Calculations on Sn5CdTe5Se in Cm, no. 8 with PET-MAD-S 1.6 (machine-learned potential) (remark: doubtful: the cells may differ in a second way, such as a distortion that only some of them made, so their differences needn't come from the stated change) yield a formation energy referenced to the C2/m phases of Sn5CdSe6 and Sn5CdTe6 of 1.628 meV atom⁻¹.